Calculated properties

At the r2SCAN on r2SCAN+rVV10 geometries level, a t-HfO2 (101) slab in vacuum (P42/nmc, 6 cation layers) (Miller indices based on a 3.6 × 3.6 × 5.2 Å unit cell, unpassivated, 1 Mg_Hf + 1 V_O per 45 Å² cell, Mg in the first subsurface cation layer) (remark: not checked against measurements; the doped film is only metastable) shows a solution energy (taking up rock-salt MgO and giving off monoclinic HfO2) of 0.354 eV per Mg and a Δ(E_vac,near − E_vac,far) on doping (faces near to and far from the dopants) of -0.68 eV.